{"compound": "Ga₂Sc₂As₃N", "space_group": "I4/mmm", "method": "PBEsol", "volume [Å³ per atom]": 17.5}
{"compound": "Cd4SSe2Te", "space_group": "Cm", "method": "PET-OMAD-S (machine-learned potential)", "remark": "without LO-TO splitting", "top optical phonon [cm⁻¹]": 264}
{"compound": "Sb₂S₃", "space_group": "C2/m", "method": "r2SCAN+D3(BJ)", "mean distance from the S site to its first shell of neighbours [Å]": 2.737}
{"compound": "SiGe", "space_group": "Pmma", "system": "-3% (010) biaxial strain, out-of-plane dimension fixed", "method": "Tersoff (force field)", "lowest optical phonon at the zone centre (negative if imaginary) [cm⁻¹]": 176.0}